Simulation summary

| formula | system | method | remark | ΔE_r (each adsorbed species calculated separately) [eV] |
|---|---|---|---|---|
| the reaction CH3C(CH2)CH3* + O* → CH3C(CH2)CH2* + OH* on Mo(111) | - | r2SCAN+rVV10//rev-vdW-DF2 | not checked against measurements | 0.18 |
| reaction Ru(CH2CHCHCH2)(PhEt)* → Ru(cyclo[C(CH2CH2)CHCHCHCHCH])(CH2CHCHCH2)* + H* on Ru(10-15) | PhEt: ethylbenzene | RPBE//rev-vdW-DF2 | this method puts whole depositions too far uphill; a bond is so stretched that an adsorbate may be little more than its pieces | -1.01 |